Computed values

DFT-r2SCAN run on Fe2NiPd [P4/mmm], (001) surface, ending in 2 Fe over NiPd finished: work function φ = 4.55 eV
DFT-r2SCAN run on (110)-oriented CuGaSSe surface [I212121], terminated by CuGaSe2 over CuGaS2, from the bulk band edges finished: E_vac − E_CBM = 4.26 eV